Calculated properties

We ran r²SCAN+rVV10 on N on Se's site beside N on Se's site across the layer in free-standing monolayer 2H-MoSe2 (remark: not checked against measurements) and found that its binding energy (positive if they attract) (between neutral defects) is 0.21 eV.
When the Ti5Si3(0001) slab with one In atom substituted at the Si site 2.6 Å below its Si/Ti-terminated surface is calculated with rev-vdW-DF2 (remark: this method missed its lab check on pure metals; reference state: run without spin, though it may be magnetic), the segregation energy (from the like site 5.1 Å deep, negative if this site is favored) is -0.07 eV.
When an O vacancy near the interface of monoclinic ZrO2(001) on amorphous SiO2 (0.5 Å into the monoclinic ZrO2 from interface 2, at a site bonded to 1 Si + 2 Zr) is calculated with TASK (remark: one site in one model; a metastable level in HSE06; a nearby site is lower; a lower state of another sort isn't counted; the same calculation in HSE06 missed its lab check), the transition level above valence band of monoclinic ZrO2 (+2/+1) is 4.33 eV.
We ran ωB97X-D3(BJ) on the transition state of the gas-phase reaction MoCp2 + Si(OOH)(OSiH3)3 → MoH(OOSi(OSiH3)3)Cp2 (triplet path; second reactant: a molecular model of a hydroperoxide; surface modeled: silica) and found that its H-O distance (breaking bond) is 1.66 Å, its H-O Mayer bond order (breaking bond) is 0.12, its Mo-H distance (forming bond) is 1.70 Å, its Mo-H Mayer bond order (forming bond) is 0.67, its Mo-O distance (forming bond) is 3.14 Å and its Mo-O Mayer bond order (forming bond) is 0.05.
We ran r2SCAN on a nearest-neighbor H_{i}–S_{P} pair in zinc-blende gallium monophosphide (charge 0, C3v symmetry, atom: the defect's S, with 3 Ga as neighbours) and found that its on-site force constant (stiffest axis, with all other atoms held) is 9.46 eV/Å², its on-site force constant (middle axis, with all other atoms held) is 9.46 eV/Å² and its on-site force constant (softest axis, with all other atoms held) is 5.17 eV/Å².
When the gas-phase oxidative addition RhCl(CO) + H2S → RhH(SH)Cl(CO) is calculated with CCSD(T)//ωB97X-D3(BJ) (remark: the same calculation in ωB97M-V missed its lab check on activation energies; its basis overbinds saddles with such heavy atoms, so the barrier is probably too low), the activation enthalpy at 298 K (from separated reactants, singlet path) is -93.0 kJ/mol.
We ran HSE06 on interstitial Ru in PbZrO3 in Pbam (remark: a lower state may be missing; less sure for a partly filled d or f shell; the host's gap is unsure; this method missed its lab check) and found that its transition level above valence band (+4/+3) is 1.21 eV, its transition level below conduction band (+4/+3) is 2.71 eV, its transition level above valence band (+3/+2) is 1.52 eV, its transition level below conduction band (+3/+2) is 2.41 eV, its transition level above valence band (+2/+1) is 2.09 eV and its transition level below conduction band (+2/+1) is 1.84 eV.
When a bilayer of BiTeI (Te-Bi-I from the bottom) midway between AbC AcB and AbC BaC stacking (sites lettered from the bottom, anions in capitals) is calculated with rev-vdW-DF2 (remark: not checked against measurements), the electrostatic potential step (vacuum above minus below) is -772.3 mV.
We ran r²SCAN+rVV10 on t-phase (P42/nmc) HfO2 with Al and Gd dopants on 6.25% and 6.25% of the cation sites and compensating vacancies on 3.12% of the O sublattice (stress-free, one quasi-random Hf28Al2Gd2O62 cell) (remark: the tetragonal cell is distorted, and is tetragonal only on average) and found that its volume per cation site is 33.19 Å³.
We ran HSE06 on interstitial O near the a-HfO2/a-SiO2 interface (5.3 Å into the amorphous HfO2 from interface 1, bonded to 2 O at charge +2, bonded to 3 Hf at charge -2) (remark: one site in one model; a metastable level; this method missed its lab check) and found that its transition level above valence band of amorphous HfO2 (+2/+1) is 1.45 eV, its transition level below conduction band of amorphous HfO2 (+2/+1) is 4.10 eV, its transition level above valence band of amorphous SiO2 (+2/+1) is 2.19 eV and its transition level below conduction band of amorphous SiO2 (+2/+1) is 5.28 eV.
We ran rev-vdW-DF2//r²SCAN+rVV10 on acetylacetone (enol) adsorbed on bare α-Al2O3(1-102) (coverage 0.82 per nm², reacted: split into C5H7O2 (on Al) and H (on O), 1 O-H bond opened) (remark: other products may be lower) and found that its reactive adsorption energy from the gas (negative if exothermic) is -2.65 eV.
When the reaction MoI4* + Zn* → MoI3* + ZnI* on Mo(110) precovered with 14.3 Zn per nm² (1.12 nm² cell) is calculated with harmonic transition-state theory on r²SCAN+rVV10//rev-vdW-DF2 (remark: the same calculation in rev-vdW-DF2 missed its lab check on clean surfaces' barriers; the path's real top is probably higher; only an estimate, as no saddle converged; may be too fast, as any rise to the separated fragments isn't counted), the log10 of the forward rate constant in s⁻¹ (200 °C, per site at unit coverages) is 10.6, the log10 of the forward rate constant in s⁻¹ (300 °C, per site at unit coverages) is 10.9 and the log10 of the forward rate constant in s⁻¹ (400 °C, per site at unit coverages) is 11.2.
We ran PBEsol on r²SCAN geometries on vacancy-assisted rhodium migration in tungsten hemicarbide (W2C) in P-31m (on W's site, paired with a vacancy of W) (remark: not checked against measurements) and found that its solute-vacancy binding energy (positive if they attract) is 0.39 eV.
We ran r²SCAN+rVV10 on a W atom (in Cl4W; bonded to 4 Cl, and to 2 Si and 2 Ti of the surface) of reacted WCl5 (split into Cl4W (on Si and Ti) and Cl (on Ti)) on pristine (001) facet of C54-type TiSi2 (coverage 0.64 per nm²) (remark: the thin slab distorts; the surface is metastable, as it has a lower form; other products may be lower) and found that its shortest bond length W-Cl is 2.40 Å, its longest bond length W-Cl is 2.50 Å, its shortest bond length W-Si (to the surface) is 2.45 Å, its longest bond length W-Si (to the surface) is 2.46 Å, its bond length W-Ti (to the surface) is 3.05 Å and its height above the adsorbate-free surface's top heavy atom is 1.9 Å.
We ran HSE06 (partly with r²SCAN force constants) + T-matrix and Boltzmann transport on La_{Zn} in IGZO (ZnInGaO4) in R3m (ordered model, charge +1, no free-carrier scattering, averaged over directions) (remark: the same calculation in r2SCAN missed its lab check on dopants that give free carriers; the defect's scattering is probably a little low; the real, disordered material conducts heat much less well) and found that its threshold defect concentration (lowering the lattice thermal conductivity at 300 K by 50%) is 1.8e+20 cm⁻³.
When interstitial B at the coincidence interface of C54 TiSi2(001) with N-terminated TiN(111) (most stable interstitial site, one solute atom per 1.38 nm², matched at 7:19 surface cells, rotated by 4.2°, TiN strained by -3.1% and -3.6%, with a the shortest axis and c the longest) is calculated with r2SCAN (remark: not checked against measurements; an idealized interface, with no sites tried inside the TiN), the segregation energy from an interstitial site in bulk TiSi2 (negative if bound) is -0.77 eV.